When TmPtAl (Pnma) is calculated with DFT (r2SCAN), the L* is 77, the a* is 4, the CIELAB b* is 2 and the C* (CIELAB color) is 5.
We ran DFT (r2SCAN) on B1 Bi3 Ti5 (#193) and found that its L* is 76, its a* is 2, its CIELAB b* is 2 and its C* (CIELAB color) is 2.
When Cu7 Ni1 (#225) is calculated with DFT (r2SCAN), the L* is 86, the a* is 0.00, the CIELAB b* is 7 and the C* (CIELAB color) is 7.
We ran r²SCAN+rVV10 on Ba3N2 (P-3m1) and found that its L* is 53, its a* is 3, its CIELAB b* is -5 and its C* (CIELAB color) is 6.